First-principles data

At the DFT-PBEsol level, a 2D form of HfVSiGeTe8 (remark: doubtful) shows an ionization energy of 4.37 eV.

According to DFT-PBE, Sc2O2S in I4/mmm (on the lattice of Sc2O2Se) has an average nearest-neighbor distance ⟨d_NN⟩ of 2.296 Å and a mean distance d_avg of the 22 nearest atoms from the S site of 3.381 Å.